Simulation summary

L12 Pt3Pd | r²SCAN (remark: doubtful: the average over energy may be far from the value at the Fermi level itself, and can even change the other way) | mean density of states in a window of roughly ±0.4 eV centred on EF 1.452 states/eV per atom
Al3P2Sb (No. 119), (001) in-plane biaxial strain of +1.6% | PET-OMat-S+D3(BJ) (machine-learned potential) | average κL at room temperature 25.23 W/m-K | phonon thermal conductivity perpendicular to the c-axis at room temperature 30.54 W/m-K | lattice thermal conductivity parallel to c (300 K) 14.63 W/m-K | average lattice thermal conductivity of the isotopically pure crystal at room temperature 25.52 W/m-K
LiH (No. 225) | PBE0@PBE | calculated electronic band gap 4.61 eV
Mg2BaSb2 (No. 164), keeping the BaMg2Bi2 lattice | r²SCAN+rVV10 | calculated minimum direct band gap 1.845 eV